Calculated properties

ZrTe [P-6m2], +1.5% biaxial strain in the (0001) plane by MACE-MPA-0 (machine-learned potential) => E_strained − E_unstrained 4.869 meV/atom, ⟨σ∥⟩ (tension positive) 2.166 GPa
W2S3Se, sheet, -0.5% uniaxial strain in its plane, at right angles to a shortest lattice vector by GGA-PBEsol => E_strained − E_unstrained 0.378 meV/atom, uniaxial stress (tension positive) -0.717 N/m
SnGeO4 [Cmmm], +0.75% uniaxial strain along [010] by GGA-PBE => E_strained − E_unstrained 0.572 meV/atom, σ (uniaxial, tension positive) 2.616 GPa
intermetallic TiTa [Cmmm], biaxially strained by +1% in the (010) plane by EAM (force field) => E_strained − E_unstrained 2.605 meV/atom, ⟨σ∥⟩ (tension positive) 2.289 GPa